Simulation summary

* rhombohedral ordered Mg0.25Cd0.5Zn0.25Te [No. 160], -2.25% equibiaxial strain in (0001), other strain components zero: PET-OMAD-S (machine-learned potential) E_strained − E_unstrained 9.948 meV/atom, mean in-plane stress σ_∥ (positive = tensile) -2.282 GPa
* orthorhombic AlGa2N2P [No. 44], +1% equibiaxial strain in (010), other strain components zero: LDA E_strained − E_unstrained 2.736 meV/atom, mean in-plane stress σ_∥ (positive = tensile) 3.473 GPa
* monoclinic Bi3As5Te6 [No. 6], ε_biax = +2% in the (001) plane: N12 E_strained − E_unstrained 4.114 meV/atom, mean in-plane stress σ_∥ (positive = tensile) 1.150 GPa
* tetragonal MgBa2S2Br2 [No. 139], +3.6% equibiaxial strain in (001), other strain components zero: PBEsol E_strained − E_unstrained 21.14 meV/atom, mean in-plane stress σ_∥ (positive = tensile) 3.025 GPa